Calculated properties

formula & symmetry & system & method & remark & result \\
\hline
orthorhombic CaGeO3 perovskite & - & substitutional potassium on the calcium site (K(Ca)), x_K = 25% & HSE06 hybrid DFT & doubtful & net spin moment of the cell 0.997 μB \\
BaHfN2 & P4/nmm & substitutional germanium on the nitrogen site (Ge(N)) (6-fold site), 1/16 substitution & optB88-vdW & doubtful: the moment doesn't fit the electron count, so bands are partly filled on this k-mesh & net spin moment of the cell 0.556 μB; largest spin moment on one atom 0.310 μB \\
wakefieldite (YVO4) & - & substitutional sodium on the yttrium site (Na(Y)), 1/6 substitution & r2SCAN meta-GGA & - & net spin moment of the cell 2 μB; largest spin moment on one atom 0.177 μB \\
C40 CrSi2 & P6222 & Y substituting for Cr, 1 in 9 & r2SCAN meta-GGA & - & net spin moment of the cell 1.034 μB; largest spin moment on one atom 0.262 μB \\